First-principles data

At the r2SCAN + a Boltzmann size-effect model level, CuS2 (copper disulfide) (Pnnm, #58) ((001) top surface, current in that plane and perpendicular to [100], single crystal with fully diffuse surfaces) (remark: not checked against measurements; its bulk resistivity comes from a calculation that missed its lab check) shows a square-wire resistivity at 295 K (5 nm wide) of 48.6 μΩ cm, a square-wire resistivity at 295 K (10 nm wide) of 37.4 μΩ cm and a square-wire resistivity at 295 K (20 nm wide) of 31.6 μΩ cm.

At the r2SCAN + a Boltzmann size-effect model level, half-Heusler MgPdSb (averaged over orientations, single crystal with fully diffuse surfaces) (remark: not checked against measurements; its bulk resistivity comes from a calculation that missed its lab check) shows a square-wire resistivity at 295 K (5 nm wide) of 32.6 μΩ cm, a square-wire resistivity at 295 K (10 nm wide) of 21.3 μΩ cm, a square-wire resistivity at 295 K (20 nm wide) of 15.6 μΩ cm and a square-wire resistivity at 295 K (50 nm wide) of 12.2 μΩ cm.

According to r2SCAN + a Boltzmann size-effect model, MoPt2-type Ni2V ((101) top surface, current along [010], single crystal with fully diffuse surfaces) (remark: not checked against measurements; its bulk resistivity comes from a calculation that missed its lab check) has a square-wire resistivity at 295 K (5 nm wide) of 27.8 μΩ cm, a square-wire resistivity at 295 K (10 nm wide) of 20.5 μΩ cm and a square-wire resistivity at 295 K (20 nm wide) of 17.0 μΩ cm.

According to r2SCAN + a Boltzmann size-effect model, Au2Ga2In (P63/mmc, #194) ((10-10) top surface, current in that plane and perpendicular to [-12-10], single crystal with fully diffuse surfaces) (remark: not checked against measurements; its bulk resistivity comes from a calculation that missed its lab check) has a square-wire resistivity at 295 K (5 nm wide) of 77.2 μΩ cm, a square-wire resistivity at 295 K (10 nm wide) of 48.4 μΩ cm and a square-wire resistivity at 295 K (20 nm wide) of 33.9 μΩ cm.

According to r2SCAN + a Boltzmann size-effect model, Ir2Si2Y (I4/mmm, #139) ((001) top surface, current in that plane and perpendicular to [100], single crystal with fully diffuse surfaces) (remark: not checked against measurements; its bulk resistivity comes from a calculation that missed its lab check) has a square-wire resistivity at 295 K (5 nm wide) of 74.6 μΩ cm, a square-wire resistivity at 295 K (10 nm wide) of 49.9 μΩ cm and a square-wire resistivity at 295 K (20 nm wide) of 37.1 μΩ cm.

At the r2SCAN + a Boltzmann size-effect model level, D022 Ga3Hf ((100) top surface, current along [010], single crystal with fully diffuse surfaces) (remark: not checked against measurements; its bulk resistivity comes from a calculation that missed its lab check) shows a square-wire resistivity at 295 K (5 nm wide) of 45.9 μΩ cm, a square-wire resistivity at 295 K (10 nm wide) of 28.2 μΩ cm and a square-wire resistivity at 295 K (20 nm wide) of 19.2 μΩ cm.

At the RPBE + a Boltzmann size-effect model level, L10 CuAu (P4/mmm) ((110) top surface, current along [001], single crystal with fully diffuse surfaces) (remark: not checked against measurements; its bulk resistivity comes from a calculation that missed its lab check; the lattice has imaginary phonons at 295 K in one or more functionals) shows a square-wire resistivity at 295 K (5 nm wide) of 24.1 μΩ cm, a square-wire resistivity at 295 K (10 nm wide) of 13.8 μΩ cm and a square-wire resistivity at 295 K (20 nm wide) of 8.49 μΩ cm.

According to r2SCAN + a Boltzmann size-effect model, alpha-ThSi2-type lanthanum disilicide (I41/amd, #141) ((110) top surface, current along [1-10], single crystal with fully diffuse surfaces) (remark: not checked against measurements; its bulk resistivity comes from a calculation that missed its lab check) has a square-wire resistivity at 295 K (5 nm wide) of 51.5 μΩ cm, a square-wire resistivity at 295 K (10 nm wide) of 36.2 μΩ cm and a square-wire resistivity at 295 K (20 nm wide) of 28.7 μΩ cm.

According to r2SCAN + a Boltzmann size-effect model, InRuSc2 (P4/mmm, #123) ((101) top surface, current along [010], single crystal with fully diffuse surfaces) (remark: not checked against measurements; its bulk resistivity comes from a calculation that missed its lab check) has a square-wire resistivity at 295 K (5 nm wide) of 37.1 μΩ cm, a square-wire resistivity at 295 K (10 nm wide) of 28.5 μΩ cm and a square-wire resistivity at 295 K (20 nm wide) of 23.5 μΩ cm.

At the r2SCAN + a Boltzmann size-effect model level, Al3Pt2 (P-3m1, #164) ((11-20) top surface, current in that plane and perpendicular to [0001], single crystal with fully diffuse surfaces) (remark: not checked against measurements; its bulk resistivity comes from a calculation that missed its lab check) shows a square-wire resistivity at 295 K (5 nm wide) of 30.3 μΩ cm, a square-wire resistivity at 295 K (10 nm wide) of 17.8 μΩ cm and a square-wire resistivity at 295 K (20 nm wide) of 11.3 μΩ cm.

At the r2SCAN + a Boltzmann size-effect model level, LiPt (P-6m2, #187) ((10-11) top surface, current along [-12-10], single crystal with fully diffuse surfaces) (remark: not checked against measurements; its bulk resistivity comes from a calculation that missed its lab check) shows a square-wire resistivity at 295 K (5 nm wide) of 9.46 μΩ cm, a square-wire resistivity at 295 K (10 nm wide) of 6.85 μΩ cm and a square-wire resistivity at 295 K (20 nm wide) of 5.33 μΩ cm.

According to r2SCAN + a Boltzmann size-effect model, AlCNb2 MAX phase (P63/mmc, #194) ((11-20) top surface, current along [1-100], single crystal with fully diffuse surfaces) (remark: not checked against measurements; its bulk resistivity comes from a calculation that missed its lab check) has a square-wire resistivity at 295 K (5 nm wide) of 27.9 μΩ cm, a square-wire resistivity at 295 K (10 nm wide) of 19.9 μΩ cm and a square-wire resistivity at 295 K (20 nm wide) of 15.7 μΩ cm.

At the PBEsol + a Boltzmann size-effect model level, A15 Mo3Ge (Pm-3n) (averaged over orientations, single crystal with fully diffuse surfaces) (remark: not checked against measurements; its bulk resistivity comes from a calculation that missed its lab check) shows a square-wire resistivity at 295 K (5 nm wide) of 32.6 μΩ cm, a square-wire resistivity at 295 K (10 nm wide) of 23.3 μΩ cm, a square-wire resistivity at 295 K (20 nm wide) of 18.8 μΩ cm and a square-wire resistivity at 295 K (50 nm wide) of 16.2 μΩ cm.

At the r2SCAN + a Boltzmann size-effect model level, InLi2Pd (F-43m, #216) (averaged over orientations, single crystal with fully diffuse surfaces) (remark: not checked against measurements; its bulk resistivity comes from a calculation that missed its lab check) shows a square-wire resistivity at 295 K (5 nm wide) of 25.7 μΩ cm, a square-wire resistivity at 295 K (10 nm wide) of 16.9 μΩ cm, a square-wire resistivity at 295 K (20 nm wide) of 12.5 μΩ cm and a square-wire resistivity at 295 K (50 nm wide) of 9.84 μΩ cm.

At the r2SCAN + a Boltzmann size-effect model level, hcp magnesium (P63/mmc, #194) ((10-11) top surface, current along [-12-10], single crystal with fully diffuse surfaces) (remark: not checked against measurements) shows a square-wire resistivity at 295 K (5 nm wide) of 20.7 μΩ cm, a square-wire resistivity at 295 K (10 nm wide) of 12.8 μΩ cm and a square-wire resistivity at 295 K (20 nm wide) of 8.73 μΩ cm.

At the r2SCAN + a Boltzmann size-effect model level, Ga (gallium) (Cmcm, #63) ((010) top surface, current along [100], single crystal with fully diffuse surfaces) (remark: not checked against measurements; the lattice has imaginary phonons at 295 K in one or more functionals) shows a square-wire resistivity at 295 K (5 nm wide) of 23.7 μΩ cm, a square-wire resistivity at 295 K (10 nm wide) of 18.2 μΩ cm and a square-wire resistivity at 295 K (20 nm wide) of 15.3 μΩ cm.

At the PBEsol + a Boltzmann size-effect model level, NbRh (Pmma, #51) ((111) top surface, current along [01-1], single crystal with fully diffuse surfaces) (remark: not checked against measurements; its bulk resistivity comes from a calculation that missed its lab check; the lattice has imaginary phonons at 295 K in one or more functionals) shows a square-wire resistivity at 295 K (5 nm wide) of 40.6 μΩ cm, a square-wire resistivity at 295 K (10 nm wide) of 33.5 μΩ cm and a square-wire resistivity at 295 K (20 nm wide) of 30.1 μΩ cm.

According to r2SCAN + a Boltzmann size-effect model, Ga2LiPt (Fm-3m, #225) ((110) top surface, current along [1-10], single crystal with fully diffuse surfaces) (remark: not checked against measurements; its bulk resistivity comes from a calculation that missed its lab check) has a square-wire resistivity at 295 K (5 nm wide) of 33.9 μΩ cm, a square-wire resistivity at 295 K (10 nm wide) of 21.7 μΩ cm and a square-wire resistivity at 295 K (20 nm wide) of 15.8 μΩ cm.

At the r2SCAN + a Boltzmann size-effect model level, Al3Ni5 (Cmmm, #65) (averaged over orientations, single crystal with fully diffuse surfaces, with the a axis shorter than b) (remark: not checked against measurements; its bulk resistivity comes from a calculation that missed its lab check) shows a square-wire resistivity at 295 K (5 nm wide) of 40.6 μΩ cm, a square-wire resistivity at 295 K (10 nm wide) of 26.9 μΩ cm, a square-wire resistivity at 295 K (20 nm wide) of 19.9 μΩ cm and a square-wire resistivity at 295 K (50 nm wide) of 15.8 μΩ cm.

At the r2SCAN + a Boltzmann size-effect model level, In2Pt (Fm-3m, #225) ((001) top surface, current in that plane and perpendicular to [110], single crystal with fully diffuse surfaces) (remark: not checked against measurements; its bulk resistivity comes from a calculation that missed its lab check) shows a square-wire resistivity at 295 K (5 nm wide) of 26.0 μΩ cm, a square-wire resistivity at 295 K (10 nm wide) of 15.6 μΩ cm and a square-wire resistivity at 295 K (20 nm wide) of 10.4 μΩ cm.

According to PBEsol + a Boltzmann size-effect model, Ag2AlLi (Fm-3m, #225) (averaged over orientations, single crystal with fully diffuse surfaces) (remark: not checked against measurements; its bulk resistivity comes from a calculation that missed its lab check) has a square-wire resistivity at 295 K (5 nm wide) of 21.3 μΩ cm, a square-wire resistivity at 295 K (10 nm wide) of 13.0 μΩ cm, a square-wire resistivity at 295 K (20 nm wide) of 8.70 μΩ cm and a square-wire resistivity at 295 K (50 nm wide) of 6.14 μΩ cm.

At the r2SCAN + a Boltzmann size-effect model level, GeMgNi (Pnma, #62) ((111) top surface, current along [1-10], single crystal with fully diffuse surfaces) (remark: not checked against measurements; its bulk resistivity comes from a calculation that missed its lab check) shows a square-wire resistivity at 295 K (5 nm wide) of 61.2 μΩ cm, a square-wire resistivity at 295 K (10 nm wide) of 44.4 μΩ cm and a square-wire resistivity at 295 K (20 nm wide) of 35.2 μΩ cm.

At the r2SCAN + a Boltzmann size-effect model level, CrB-type AlHf ((111) top surface, current along [10-1], single crystal with fully diffuse surfaces) (remark: not checked against measurements; its bulk resistivity comes from a calculation that missed its lab check) shows a square-wire resistivity at 295 K (5 nm wide) of 62.8 μΩ cm, a square-wire resistivity at 295 K (10 nm wide) of 44.8 μΩ cm and a square-wire resistivity at 295 K (20 nm wide) of 36.1 μΩ cm.

According to r2SCAN + a Boltzmann size-effect model, CsCl-type ruthenium monosilicide (Pm-3m, #221) ((111) top surface, current along [10-1], single crystal with fully diffuse surfaces) (remark: not checked against measurements; its bulk resistivity comes from a calculation that missed its lab check) has a square-wire resistivity at 295 K (5 nm wide) of 41.1 μΩ cm, a square-wire resistivity at 295 K (10 nm wide) of 22.8 μΩ cm and a square-wire resistivity at 295 K (20 nm wide) of 13.6 μΩ cm.